According to PBE+U, rhombohedral SrMn2Sb2O7 in R32, no. 155 has a formation energy from the elements of -2.0 eV atom⁻¹.